Computed values

[transition-state theory on r²SCAN+rVV10] hydrogenated amorphous silicon (a-Si:H) containing 10% hydrogen (H12Si108 supercell), reaction Si-Si + HF → Si-F + H-Si of one molecule with one Si-Si bond, at one 2.36 Å bond picked as typical, with the attacked Si bonded to 4 Si, and the leaving Si to 4 Si at angles of 88°, 102° and 111° to the bond (remark: not checked against measurements; a learned potential made the glass; some cells of the glass have a lower form; may be several orders of magnitude too high; the highest of 2 saddles; no tunnelling or back reaction): decadic logarithm of the rate in s⁻¹, normalised per bond, with the dissolved molecules in equilibrium with 1 bar of gas at 25 °C = -19.0